Simulation summary

BaAgScTe3 (Cmcm) was studied in r2SCAN, where its bulk modulus equals 40 GPa. TlBSe₃ (#9) was studied in r2SCAN, where its bulk modulus equals 21 GPa. AgMgGaTe₃ (#8) was studied in r2SCAN+rVV10, where its bulk modulus equals 44 GPa. Within r2SCAN+rVV10, Zn₅TeSe₄ (#160) is found to have a bulk modulus of 64 GPa. Within LDA, Ta3Al (Cmcm) is found to have a bulk modulus of 198 GPa. Within r2SCAN, Bi5AlGeO12 (C2) is found to have a bulk modulus of 116 GPa. Bi₄SeS₂ (#166) was studied in r2SCAN+D4, where its bulk modulus equals 35 GPa. TiVGaN (#164) was studied in r2SCAN, where its bulk modulus equals 182 GPa. Within r2SCAN+rVV10, Ge₂Te₂Se (#43) is found to have a bulk modulus of 13 GPa. Bi7Ta3O18 (P1) was studied in r2SCAN, where its bulk modulus equals 83 GPa. Within r2SCAN, β-barium orthotitanate is found to have a bulk modulus of 70 GPa. Within PBEsol, Ni₂Ir (#63) is found to have a bulk modulus of 284 GPa. LiYGe (#189) was studied in r2SCAN+rVV10, where its bulk modulus equals 65 GPa. Within r2SCAN, Y₁₂Ni₆Cd (#204) is found to have a bulk modulus of 57 GPa. Within r2SCAN, Li3Ni2Al4 (P-3m1) is found to have a bulk modulus of 91 GPa. MgZnSe₂ (#31) was studied in r2SCAN, where its bulk modulus equals 57 GPa.